DFT results

orthorhombic In2SeS (#31), (100) slab, 4.1-Å-thick slab by DFT-PBE → surface formation energy 0.18 J/m²
α-chromium, (001) slab, 4.2-Å-thick slab by DFT-r2SCAN (remark: doubtful: it includes the strain energy of another functional's geometry) → surface formation energy 2.29 J/m²; vs measured: Cr (Im-3m): mean surface energy = 2.3 J/m² (at the melting point)
cubic sodium thiophosphate (Na3PS4) (#217), (001) slab, 17.3-Å-thick slab by PET-OMat-S+D3(BJ) (machine-learned potential) → surface formation energy 0.48 J/m²
rock salt titanium nitride, (001) slab, 4.2-Å-thick slab by DFT (LDA) → surface formation energy 1.77 J/m²
tetragonal hafnium titanium carbide HfTiC2 (#123), (110) slab, 4.5-Å-thick slab by PET-MAD-S 1.6 (machine-learned potential) → surface formation energy 1.91 J/m²
rhombohedral silicon carbide (SiC) (#166), (11-20) slab, 7.7-Å-thick slab by non-SCC DFTB (tight binding) → surface formation energy 2.36 J/m²; vs measured: SiC (hexagonal, P63mc): mean surface energy = 3 J/m²
PdSe (P63/mmc), (11-20) surface, 3.8 Å film by DFT-PBE (remark: doubtful: it includes the strain energy of another functional's geometry) → surface formation energy 0.40 J/m²
tetragonal Zr3CN2 (#139), (001) slab, 6.9-Å-thick slab by DFT-PBE (remark: doubtful: it includes the strain energy of another functional's geometry) → surface formation energy 1.15 J/m²
LiAlO2 (P41212), (001) surface, 6.3 Å film by MACE-MPA-0 (machine-learned potential) → surface formation energy 1.51 J/m²
Co2HfSi2 (I4/mmm), (100) surface, 7.4 Å film by SevenNet-l3i5 (machine-learned potential) → surface formation energy 2.15 J/m²
hexagonal titanium niobium aluminum carbide TiNb4AlC2 (#187), (11-20) slab, 6.1-Å-thick slab by vdW-DF-cx (remark: doubtful: it includes the strain energy of another functional's geometry) → surface formation energy 3.03 J/m²
hexagonal copper(II) sulfide, (0001) slab, 5.4-Å-thick slab by DFT-PBE (remark: doubtful: it includes the strain energy of another functional's geometry) → surface formation energy 0.62 J/m²